{"compound": "Sn2STe3", "space_group": "Cm", "method": "optB86b-vdW", "electronic density of states near the Fermi level (within about 0.2 eV) [states/eV per atom]": 0.095}
{"compound": "sodium scandium indium iodide (Na₂ScInI₆)", "space_group": "R3, No. 146", "method": "r²SCAN", "crystallographic density D_x [g/cm^3]": 4.055, "mean nearest-neighbour (NN) spacing [Å]": 3.010, "cell parameter a [Å]": 7.921, "unit cell dimension c [Å]": 21.87, "mean radius of the first coordination shell around the iodine site [Å]": 3.124}